First-principles data

orthorhombic TiVO4 (space group No. 44) was studied in HSEsol, where its net spin moment equals 0.17 μB per atom.
Within r2SCAN, tetragonal Sr2TeH2 (space group No. 139) is found to have an a-axis lattice constant of 4.170 Å and a c-axis length of 13.03 Å.
Within PET-OMat-S (machine-learned potential), monoclinic CuIrRu8Ni6 (space group No. 12) is found to have a B_0 of 242 GPa.
Within SevenNet-0 (machine-learned potential), orthorhombic Zr3ZnO (space group No. 63) is found to have a mean atomic volume of 16.6 A^3/atom.
Within PBEsol, a (111)-oriented cubic Ca2RuH6 surface (space group No. 225) (film 12.3 angstroms in thickness) is found to have a surface energy of 0.59 J/m^2.
Within r2SCAN, substitutional Sc on the Y site (6-fold site) in tetragonal Y8S7 (space group No. 139) (1 out of 16) is found to have an a-axis lattice constant of 7.752 Å, a c-axis length of 10.97 Å, an avg. dopant–NN distance (6 neighbors) of 2.680 Å and an atomic volume change ΔΩ/Ω_0 of -1.090 %.
Substitutional Ag on the Mg site in monoclinic MgPb3S4 (space group No. 12) (1 out of 6) was studied in PET-OMat-S (machine-learned potential), where its substitution energy equals 2.52 eV.
Within mTASK, a (001)-oriented MoSi2-type OsAl2 surface (film 8.3 angstroms in thickness) is found to have a computed bandgap of 0.00 eV.